Computed values

With LC-ωPBE-D3(BJ)/SMD//B3LYP-D4 with no outer waters, we obtain for [TaO(OH)4(H2O)]⁻ + H2O2 = [Ta(O2)(OH)4(H2O)]⁻ + H2O (aqueous) (ligand, in any protonation state: peroxide) (remark: not checked against measurements, and ωB97M-V/SMD's mean absolute error on binding constants is 8.1 log units) a log K at 25 °C of 5.4.
Calculations on interstitial O in a stack of orthorhombic Hf0.5Zr0.5O2 between TiN(111) electrodes (1.2 Å from the electrode's outer plane at interface 2, 6.3×10¹³ per cm²) with PBEsol (remark: one site in one model; the oxide holds a little charge at the Fermi level; only its sign was checked against measurements) yield a Δφ_bn (positive if EWF rises) of -0.01 eV.
Calculations on the etch step (*Si)2(*SiH)SiF + HF(g) → (*Si)2SiF2 + *SiH2 (HF breaking the Si-Si dimer bond; biaxially strained by +2%) on hydrogen-passivated Si(100)-2×1 surface with one hydrogen atom on each dimer atom (1.23 nm² cell) with transition-state theory on RPBE//r2SCAN+rVV10 (remark: r2SCAN+rVV10 missed its lab check on barriers) yield a log10 reaction rate (s⁻¹ per free site, from gas, 1 Torr, 25 °C) of -19.5, a log10 reaction rate (s⁻¹ per free site, from gas, 1 Torr, 250 °C) of -9.8 and a log10 reaction rate (s⁻¹ per free site, from gas, 1 Torr, 600 °C) of -4.5.
Calculations on Li migration by the vacancy mechanism in WSi2 [I4/mmm] (on Si's site, paired with a vacancy of Si, rich limits set by the pure elements or spontaneous vacancies, ignoring other compounds) with optB86b-vdW on r2SCAN geometries (remark: the same calculation in r2SCAN missed its lab check; may not be converged with the cell's size; diffusion in real samples may be far faster) yield an activation energy of diffusion with equilibrium vacancies, W-rich of 2.27 eV and an activation energy of diffusion with equilibrium vacancies, Si-rich of 2.73 eV.